Mo(110) with a (2×1) array of threefold-coordinated O adatoms at a coverage of 0.5 ML, tricarbonyl(trimethylenemethane)ruthenium adsorbed, slab cell with a surface area of 1.12 nm² / rev-vdW-DF2//r2SCAN+rVV10 (remark: not checked against measurements; a lower, reacted state exists) / molecular adsorption energy (negative if bound) -0.69 eV
clean TiN (100) facet, MoO2Cl2 adsorbed on a full inhibitor layer of p-toluidine (bound by toluidine → C7H8N* + ½ H2; 5.6 per nm²), 1.78 nm² periodic slab, gas held at 10 Pa / transition-state theory on rev-vdW-DF2//r2SCAN+rVV10 (remark: not checked against measurements; with estimated vibrations) / log10 of the equilibrium fractional coverage by the intact molecule at 400 °C, ignoring reactions -10.2
H-terminated Ge(100)-(2×1), one H per surface dimer atom, reaction Ge-H* + Ru(EtCp)2 → Ge-Ru(EtCp)* + EtCpH (Ru(EtCp)2 = bis(ethylcyclopentadienyl)ruthenium), slab cell with a surface area of 1.28 nm² / HSE06-D3(BJ)//r2SCAN+rVV10 (remark: r2SCAN+rVV10 missed its lab check on barriers; a lower path may exist) / barrier height measured from the adsorbed state 1.66 eV / apparent barrier (transition state vs. separated reactants) 0.80 eV
bare (110) face of tungsten, tetrakis(dimethylamido)hafnium adsorbed on a full inhibitor layer of acetone (bound by acetone → C3H5O* + ½ H2; 4.7 per nm²), less one molecule per cell,, slab cell with a surface area of 1.48 nm² / transition-state theory on optB88-vdW//r2SCAN+rVV10 (remark: not checked against measurements; with estimated vibrations) / Arrhenius Ea for molecular desorption at 250 °C 0.98 eV / base-10 logarithm of the rate constant for desorption of the intact molecule in s⁻¹ at 150 °C 7.4 / base-10 logarithm of the rate constant for desorption of the intact molecule in s⁻¹ at 250 °C 9.6 / base-10 logarithm of the rate constant for desorption of the intact molecule in s⁻¹ at 350 °C 11.1
4H-SiC(0001):H (one Si–H bond per topmost Si), tricarbonyl(trimethylenemethane)ruthenium adsorbed, 0.98 nm² periodic slab, gas held at 10 Pa / transition-state theory on rev-vdW-DF2//r2SCAN+rVV10 (remark: not checked against measurements; on the hexagonally stacked one of this polytype's two terraces) / log10 of the equilibrium fractional coverage by the intact molecule at 250 °C, ignoring reactions -10.6
bare (0001) face of ruthenium, reaction [C5H14NSi]* + Ta(NtBu)(NMe2)3 → NMe2* + [C5H14NSi]Ta(NtBu)(NMe2)2* (Ta(NtBu)(NMe2)3 = (tert-butylimido)tris(dimethylamido)tantalum) at a full inhibitor layer of (dimethylamino)trimethylsilane (bound by SiMe3(NMe2) → SiC5H14N* + ½ H2; 1.9 per nm²), 1.57 nm² periodic slab, gas held at 10 Pa / transition-state theory on optB88-vdW//r2SCAN+rVV10 (remark: not checked against measurements; from a constrained structure, not a true saddle; with estimated vibrations) / log10[k(250 °C)/s⁻¹] for the adsorbed precursor state reacting -18.6
disordered RuO2 layer on Ru(0001), with 3.8 OH per nm² (a model of ruthenium's native oxide), reaction Ta(NMe2)5 → C10H29N5Ta* + H* (by C-H scission; Ta(NMe2)5 = pentakis(dimethylamido)tantalum), 1.57 nm² cell, gas at 10 Pa / transition-state theory on optB88-vdW//r2SCAN+rVV10 (remark: r2SCAN+rVV10 missed its lab check on sticking probabilities; its electronic state is in doubt; one patch of a glass that a learned potential made; other bonds change too; the product can fall back, so it assumes a further step that takes 1 s; with estimated vibrations) / log10 of net reaction events per site per second at 150 °C, disregarding competing reactions -9.6 / log10 of net reaction events per site per second at 250 °C, disregarding competing reactions -7.7 / log10 of net reaction events per site per second at 350 °C, disregarding competing reactions -6.5 / log10 of net reaction events per site per second at 450 °C, disregarding competing reactions -6.7
OH-covered wurtzite CoO(0001) (5.7 bridging OH/nm²) as a model for the native oxide on Co, reaction [C6H6N]* + Ru(tmm)(CO)3 → [C6H6N]Ru(tmm)(CO)2* + CO (Ru(tmm)(CO)3 = tricarbonyl(trimethylenemethane)ruthenium) at a full inhibitor layer of aniline (bound by aniline + OH* → C6H6N* + H2O; 3.6 per nm²), slab cell with a surface area of 1.40 nm² / rev-vdW-DF2//r2SCAN+rVV10 (remark: not checked against measurements; from a constrained structure, not a true saddle; this method nearly closes the oxide's gap) / apparent barrier (transition state vs. separated reactants) 3.76 eV / barrier height measured from the adsorbed state 4.33 eV
hydroxylated monoclinic ZrO₂(-111), with 4.5 bridging OH per nm², carrying the product of O-H* + MoO₂Br₂ → O-MoO₂Br* + HBr, reaction MoO2Br* + H2 → MoHO2* + HBr, 1.33 nm² periodic slab, gas held at 10 Pa / transition-state theory on HSE06-D3(BJ)//r2SCAN+rVV10 (remark: not checked against measurements; the adsorbed and transition states count from slightly different forms of the surface; the reference surface relaxed to a lower form) / log10 of net reaction events per site per second at 150 °C, disregarding competing reactions -14.5 / log10 of net reaction events per site per second at 250 °C, disregarding competing reactions -11.2 / log10 of net reaction events per site per second at 350 °C, disregarding competing reactions -9.0 / log10 of net reaction events per site per second at 450 °C, disregarding competing reactions -7.4
amorphous HfO₂ surface with an OH density of 6.7 nm⁻², reaction Ge2H6 → Ge2H5* + H* (with the H going to the surface's O), 1.19 nm² periodic slab, gas held at 10 Pa / transition-state theory on HSE06-D3(BJ)//r2SCAN+rVV10 (remark: r2SCAN+rVV10 missed its lab check on sticking probabilities; one patch of a glass that a learned potential made; other bonds change too; with estimated vibrations) / log10[k(250 °C)/s⁻¹] for the adsorbed precursor state reacting 5.2
bare (111) face of copper, reaction [C6H6N]* + NiCp2 → C5H5* + [C6H6N]Ni(C5H5) (NiCp2 = bis(cyclopentadienyl)nickel) at a full inhibitor layer of aniline (bound by aniline → C6H6N* + ½ H2; 5.4 per nm²), 1.48 nm² periodic slab, gas held at 10 Pa / transition-state theory on r2SCAN+rVV10 (remark: not checked against measurements; a surface atom is drawn up, over an unknown barrier; from a constrained structure, not a true saddle; the final products' energy is unknown; with estimated vibrations) / log10 of net reaction events per site per second at 150 °C, disregarding competing reactions -33.5 / log10 of net reaction events per site per second at 250 °C, disregarding competing reactions -27.0 / log10 of net reaction events per site per second at 350 °C, disregarding competing reactions -22.6
amorphous Al₂O₃ surface with an OH density of 7.2 nm⁻², reaction O-H* + InMe3 → O-InMe2* + CH4 (InMe3 = trimethylindium) at a full inhibitor layer of (dimethylamino)trimethylsilane (bound by SiMe3(NMe2) + H* → SiC3H9* + C2H7N; 2.7 per nm²), 1.11 nm² periodic slab, gas held at 10 Pa / transition-state theory on HSE06-D3(BJ)//r2SCAN+rVV10 (remark: not checked against measurements; one patch of a glass that a learned potential made; the separated products may be too high; the slab has a lower form; with estimated vibrations) / Arrhenius activation energy for desorption of the gaseous product at 250 °C 0.20 eV / log10(k_des/s⁻¹) of the gaseous product at 250 °C 12.8
methylated amorphous SiO₂ with 2.8 Si-CH₃/nm² and 1.4 OH/nm² (model of SiOCH), reaction O-H* + Ni(dmap)2 → O-Ni(dmap)* + Hdmap (Ni(dmap)2 = bis(1-dimethylamino-2-propoxo)nickel), slab cell with a surface area of 1.45 nm² / rev-vdW-DF2//r2SCAN+rVV10 (remark: not checked against measurements; one patch of a glass that a learned potential made; the slab may have a lower form) / energy change of reaction from isolated reactants to adsorbed products -0.44 eV / reaction energy from the separated reactants to the separated products 0.55 eV / E_des of the gaseous product 0.99 eV
clean NiAl (110) facet, reaction MoCl5 → MoCl4* + Cl* at a full inhibitor layer of butanethiol (bound by BuSH → C4H9S* + ½ H2; 6.5 per nm²), slab cell with a surface area of 0.92 nm² / r2SCAN+rVV10 (remark: a surface atom is drawn up, over an unknown barrier; an unconfirmed saddle; the inhibitors move aside, over an unknown barrier) / reacting Mo–Cl bond distance at the saddle point 3.16 angstrom / reacting Mo–Al bond distance at the saddle point 3.06 angstrom / reacting Cl–Al bond distance at the saddle point 2.17 angstrom
amorphous WO3 with 4.1 OH per nm² (a model of tungsten's native oxide), carrying the product of O-H* + Ru(dmbd)(CO)3 → O-Ru(CO)3(dmbd·H)*, reaction Ru(CO)3(dmbd·H)* + H2 → Ru(CO)2(dmbd·H)(H2)* + CO, slab cell with a surface area of 1.46 nm² / r2SCAN+rVV10 (remark: one patch of a glass that a learned potential made; the saddle may be that of another motion) / atoms-in-molecules (AIM) charge of the reacting Ru atom at the transition state 0.96 e / atoms-in-molecules (AIM) charge of the reacting C atom at the transition state 1.20 e
Cu2O(100) with 5.6 bridging OH per nm² (a model of copper's native oxide), bis(ethylcyclopentadienyl)ruthenium adsorbed on a full inhibitor layer of 3-hexyne (bound by hexyne + H* → C6H11*; 2.8 per nm²), less one molecule per cell,, 1.43 nm² cell / rev-vdW-DF2//r2SCAN+rVV10 (remark: not checked against measurements) / molecular adsorption energy (negative if bound) -0.93 eV